Calculated properties

Compound	Space group	Case	Functional	Remark	Result
ordered Ga0.5Al0.5Sb	No. 115	substitutional manganese impurity at the gallium site, ordered phase of the alloy, optimal growth conditions for incorporation, chemical potentials of -0.43 eV (Mn) and -0.24 eV (Ga) relative to their elemental references	r²SCAN+rVV10 with HSE06 band edges	the defect may not keep this charge in a larger cell; not checked against measurements	defect formation energy ΔHD,q (q = -2, EF = EV) 3.26 eV
monoclinic HfO2	P21/c	Nb on Hf's site next to interstitial N, charge -1, spin 1/2, about C1 symmetry, nucleus: Hf with 7 O at 2.03 to 2.27 Å, 3.95 Å from the atom with the most spin	DD-PBE0 on HSE06 geometries	hardly checked against measurements for such a metal; this charge is never the stable one; the isotropic part lacks core polarization	¹⁷⁷Hf Fermi contact hyperfine interaction 5.85 MHz; ¹⁷⁷Hf anisotropic hyperfine parameter b (A∥ = a + 2b) 0.24 MHz
amorphous In-Ga mixed oxide with a molar In-to-Ga ratio of 1:1	-	Ga atom (bonded to 4 O at 1.83 to 1.89 Å) (the lower in coupling of 2 such), defect-free, melt-quenched sample 8	LAK on r²SCAN geometries	such values missed their lab check; a learned potential made the glass; the sign means little, as η is near 1	C_Q(⁷¹Ga) -16.1 MHz
the aqueous cleavage of the Si-N bond of SiF3-NHBH2 (a cluster model of SiBN) by acid hydrolysis with H3O⁺	-	3 further explicit waters, etchant at 1 mol/L, associative path	PBE0-D3(BJ)/SMD//B3LYP-D4	this method missed its lab check; probably too high, as the hydronium must stay beside the bond	complexation free energy at 25 °C (reactant complex minus separated reactants) 33.6 kJ/mol; first transition-state free energy referenced to the reactants at infinite separation (silicon–oxygen bond formation, 25 °C) 56.2 kJ/mol; ΔG of the first intermediate (adduct) vs. separated reactants at 25 °C 54.7 kJ/mol; ΔG_TS2 relative to the free reactants (Si-O bond forming, T = 25 °C) 96.5 kJ/mol; relative free energy at 25 °C of the adduct formed as the second intermediate, with the sum of the isolated reactants set to zero 82.8 kJ/mol; TS3 free energy referenced to the free reactants (H transfer, 25 °C) 83.0 kJ/mol
bare hexagonal La2O3(0001) surface	-	F atom (bonded to C, and to La of the surface) of intact adsorbed hexafluoroacetylacetone (enol), coverage = 0.83/nm2	PBEsol ΔSCF on r²SCAN+rVV10 geometries	not checked against measurements; a little less sure, as it converged slowly	ΔEB(F 1s) vs. F bonded to C in gas-phase Hhfac, mean of 3 alike atoms -1.80 eV
interstitial O in amorphous InGaZnO4 (cooled at 3 K/ps)	-	-	HSE06 (relaxed in HSE06)	a learned potential made the glass; not checked against measurements, and a related check on crystals missed	spread (standard deviation) of the effective U across sites 0.33 eV
an O dangling bond (backed by one Si) with added F near the interface of SiO2 on the polar faces of 4H-SiC	-	3.3 Å into the amorphous SiO2 from interface 1, the Si face, (0001), of 4H-SiC against SiO2	r²SCAN	one site in one model; shallow levels aren't counted; a lower structure may be missing; the passivant doesn't stay bonded at the defect; the defect moves or rebonds away from this site; a charge that is stable in HSE06 wasn't tried in r2SCAN; its depth differs with its charge	stable charge state q at EF = EV (4H-SiC) -1 e; stable charge state at the CBM of 4H-SiC -2 e
RuF5 + SiH(CH3)3 → RuHF4 + SiF(CH3)3 (gas-phase ligand exchange)	-	-	PBE0-D3(BJ)//ωB97X-D3(BJ)	not checked against measurements	ΔH‡(298 K) from separated reactants on the quartet surface -96.8 kJ/mol
amorphous In-Zn mixed oxide with a molar In-to-Zn ratio of 1:2	-	Zn atom (bonded to 4 O; 3.28 Å from the defect) at interstitial H (charge -1; as a hydroxyl; nearest metals Zn at 2.2 Å, Zn at 2.4 Å, Zn at 2.5 Å, In at 2.7 Å and In at 2.7 Å)	r²SCAN	such values missed their lab check; a learned potential made the glass; metals trap two of the electrons, and in HSE06 such forms are almost never as stable as charge +1; includes a lasting rearrangement of the glass	C_Q(⁶⁷Zn) -13.9 MHz; asymmetry ηQ of the quadrupole coupling tensor 0.75
elementary step RuCl4* → RuCl3* + Cl* on Cl-covered Ru(0001) with 5.9 preadsorbed Cl atoms per nm²	-	supercell area of 1.02 nm²	harmonic transition-state theory on rev-vdW-DF2	this method missed its lab check on clean surfaces' barriers; an adsorbed state may be short-lived; the barrier may be too high, as the path starts above the reactants' lowest state; only an estimate, as no saddle converged; may be too fast, as any rise to the separated fragments isn't counted	log10 k_fwd (s⁻¹) at 200 °C 7.5; log10 k_fwd (s⁻¹) at 300 °C 8.4; log10 k_fwd (s⁻¹) at 400 °C 9.1
CHOH adsorbed on Rh(111) with a precoverage of 3.0 PF3 nm⁻²	-	supercell area of 1.01 nm²	RPBE//rev-vdW-DF2	the same calculation in rev-vdW-DF2 missed its lab check on clean surfaces; an adsorbed state may be short-lived	E_f [CH4(g)/H2O(g)/H2(g) reference] 1.96 eV; adsorption energy relative to that on the clean surface (positive = destabilized) 0.05 eV
bare (111) surface of cubic bixbyite In2O3	-	O atom (bonded to H and C, and to In of the surface; donating an H bond to O) of intact adsorbed iPrOH, coverage = 0.56/nm2	HSE06 ΔSCF on r²SCAN+rVV10 geometries	-	O 1s core-level binding energy (CLBE, from the surface's pre-adsorption vacuum level, aligned to one measured peak) 537.90 eV; O 1s binding energy shift relative to the substrate peak 3.00 eV
decomposition of surface-bound SiH3Cl to surface-bound SiH2Cl and H on Si-terminated MnP-type RhSi(011) (b < a < c) bearing a Cl precoverage of 8.8 per nm²	-	supercell area of 1.58 nm²	harmonic transition-state theory on rev-vdW-DF2	this method missed its lab check on clean surfaces' barriers	log10 k_fwd (s⁻¹) at 200 °C 5.4; log10 k_fwd (s⁻¹) at 300 °C 6.3; log10 k_fwd (s⁻¹) at 400 °C 7.0; log10(reaction probability per collision from the gas) at 300 °C, site blocking by the layer ignored -7.0
substitutional Y on the Ta site in amorphous Ta4N	-	mean value over the sites sampled	r²SCAN	not checked against measurements; a learned potential made the glass; only 1 site gave a value; sites were chosen for an easy hop of the host's atom	Em into a neighbouring V_Ta 0.18 eV; relative activation energy for vacancy hopping vs Ta (barrier difference less binding) -1.71 eV
amorphous Ga-Zn oxide (Ga:Zn = 1:2)	-	O atom (neighbours Ga at 1.80 Å (which has 4 O), Ga at 1.84 Å (5 O), Zn at 2.01 Å (4 O)), defect-free, quenched sample 4, 1 eV broadening, energy scale calibrated to ZnO's measured peak	r²SCAN with a full core hole	such values missed their lab check; a learned potential made the glass	O K-edge XANES onset energy at σ = 0.25 Mb 532.68 eV; O K-edge absorption centroid position in the 528–548 eV window 539.07 eV; position of the 1st of 4 absorption peaks at the O K edge 535.1 eV; E_peak (O K-edge XAS, 2nd of 4 peaks) 538.7 eV; energy of the 3rd of 4 absorption maxima at the oxygen K edge 542.1 eV; E_peak (O K-edge XAS, peak 4 of 4) 544.1 eV
diamond cubic Si	Fd-3m	Se on Si's site next to interstitial F, charge 0, spin 1/2, about Cs symmetry, nucleus: Si with 3 Si at 2.34 Å and 1 Se at 2.41 Å, 4.15 Å from the atom with the most spin	DD-PBE0 on HSE06 geometries	probably depends on the cell's size; sensitive to the k-mesh	local spin population from Voronoi analysis 0.060 electrons